With vdW-DF2, we obtain for a (110)-oriented surface of chalcopyrite In0.5Ga0.5P (8.0 Å film) an electron affinity of 4.1 eV.
With r2SCAN, we obtain for a (100)-oriented surface of tetragonal ordered Ga0.2Al0.8As (space group No. 82) (4.5 Å film) an electron affinity of 4.6 eV.
Calculations on an isolated sheet of monoclinic ordered InTe0.5Se0.25S0.25 (space group No. 8) (2 layers) with r²SCAN+D3(BJ) (remark: doubtful) yield an electron affinity of 4.1 eV.
With PBE, we obtain for a (010)-oriented surface of monoclinic ordered AlAs0.75Sb0.25 (space group No. 8) (6.2 Å film) an electron affinity of 5.0 eV.
With LDA, we obtain for an isolated sheet of trigonal ZrSSe (space group No. 156) (2 layers) (remark: doubtful) an electron affinity of 5.6 eV.
With PBEsol, we obtain for a (010)-oriented surface of monoclinic MoHfO5 (space group No. 8) (3.8 Å film) an electron affinity of 4.3 eV.
With PBE+D3, we obtain for an isolated sheet of monoclinic ordered Sn0.5Ge0.5Bi2Te4 (space group No. 8) (1 layer) (remark: doubtful) an electron affinity of 4.7 eV.
Calculations on a sheet of gamma-GaSe (space group R3m) (2 layers) with PBE+D3(BJ) yield an electron affinity of 4.0 eV. As measured, GaSe (phase not stated) has an electron affinity of 3.35 eV.
With LDA, we obtain for a (010)-oriented surface of orthorhombic RbCsSiBrI5 (space group No. 44) (7.9 Å film) an electron affinity of 5.3 eV.
Calculations on a (0001)-oriented surface of hexagonal lutetium(III) oxide (17.2 Å film) with rSCAN yield an electron affinity of 2.4 eV. In the lab, Lu2O3 (Ia-3) shows an electron affinity of 2 eV.
Calculations on an isolated sheet of orthorhombic GeAsSe (space group No. 52) (1 layer) with HSE06@PBE yield an electron affinity of 3.4 eV.
With PBE+D3(BJ), we obtain for an isolated sheet of ordered AlSe0.5S0.5 an electron affinity of 3.9 eV.
With HSE06@PBE, we obtain for the (11-20) surface of CdZnSSe (space group P3m1) (4.0 Å film) an electron affinity of 3.3 eV.
Calculations on a sheet of W2MoTeS2Se3 with HSE06 (remark: doubtful) yield an electron affinity of 3.8 eV.
Calculations on the (11-20) surface of RbLuSe2 (space group R-3m) (6.2 Å film) with PBE yield an electron affinity of 2.5 eV.
With PBEsol, we obtain for Te_Se (q = 0) in a sheet of ScSbSeTe2 (35-atom cell) (remark: doubtful) an electron affinity of 3.9 eV.